First-principles data

Formula & Space group & System & Method & Remark & γ_surf [J/m2] \\
\hline
La₂Au(001) & Pnma & thickness t = 14.1 Å & r²SCAN+SOC & doubtful: it includes the strain energy of another functional's geometry & 0.82 \\
Sc₄RhGa₃(110) & P4/mmm & thickness t = 4.7 Å & PBEsol & - & 1.43 \\
AgF2 & I4/mcm & (100) surface, 8.3 Å film & r²SCAN+rVV10 & - & 0.44 \\
Cd₃O₂S(010) & Cc & thickness t = 5.7 Å & AM05 & doubtful: it includes the strain energy of another functional's geometry & 0.54 \\
Nb₅Ga₃(101) & I4/mcm & thickness t = 6.8 Å & PET-OMAD-S (machine-learned potential) & - & 2.16 \\
SmVO3 & Pnma & (001) surface, 8.1 Å film & PBEsol & - & 1.26 \\
HfZrAg(100) & I4mm & thickness t = 8.0 Å & r2SCAN & - & 1.96 \\
Heusler Rh₂CuSn(110) & - & thickness t = 8.7 Å & PET-OMat-S (machine-learned potential) & - & 1.51 \\
BaSrMgPd(112̄0) & R3m & thickness t = 6.9 Å & r2SCAN & - & 0.52 \\
YInSnBr6 & P312 & (11-20) surface, 11.1 Å film & PET-OMAD-S (machine-learned potential) & - & 0.19 \\
CrIr(112̄0) & P6̄m2 & thickness t = 6.6 Å & r2SCAN & doubtful: the cells may be in different spin or electronic states, so their differences needn't come from the stated change & 3.25 \\
Ta₂WTiC₄(100) & I4̄m2 & thickness t = 4.4 Å & r²SCAN+SOC & doubtful: it includes the strain energy of another functional's geometry & 1.68 \\